First-principles data

Q: What does r²SCAN give for NiPdZn5 (space group P4/mmm)?
A: The incompressibility is 120 GPa.

Q: What does r²SCAN give for BaSrCu2Sn4 (space group Amm2)?
A: The incompressibility is 52 GPa.

Task: estimate the r²SCAN result for BaZn (space group Pm-3m).
Answer: incompressibility 23 GPa

Task: estimate the r²SCAN result for BaNi2P2 (space group I4/mmm).
Answer: incompressibility 81 GPa

Q: What does r2SCAN+rVV10 give for Ba4TiAs4 (space group P-43n)?
A: The incompressibility is 42 GPa.

Q: What does r²SCAN give for Ba2Ag2Au (space group Amm2)?
A: The incompressibility is 32 GPa.

Task: estimate the r²SCAN result for Sc2NiGe2 (space group C2/m).
Answer: incompressibility 115 GPa

Q: What does r²SCAN give for Sc3MgC4 (space group Immm)?
A: The incompressibility is 146 GPa.

Q: What does r2SCAN+rVV10 give for Ag4Sn2Te5 (space group R-3m)?
A: The incompressibility is 49 GPa.

Task: estimate the r2SCAN+rVV10 result for InSnSbS (space group R3m).
Answer: incompressibility 39 GPa

Task: estimate the r²SCAN result for K2Na2Sm4Nb2O13 (space group C2/c).
Answer: incompressibility 92 GPa

Q: What does r²SCAN give for Y5P4O (space group I4)?
A: The incompressibility is 84 GPa.